{"compound": "step NH3* + F* → NH2* + HF* on Al3Ti(110) with Al termination", "method": "harmonic transition-state theory on optB88-vdW//rev-vdW-DF2", "remark": "the same calculation in rev-vdW-DF2 missed its lab check on barriers; a lower minimum lies just before the saddle", "log10 of the forward rate coefficient in s⁻¹ per surface site at 200 °C, for unit coverages of the reactants": -2.6, "log10 of the forward rate coefficient in s⁻¹ per surface site at 300 °C, for unit coverages of the reactants": 0.0, "log10 of the forward rate coefficient in s⁻¹ per surface site at 400 °C, for unit coverages of the reactants": 1.8}